Computed values

Within rVV10, ScBi₂Se₄ (R3̄m) is found to have an average volume per atom of 28 Å^3/atom.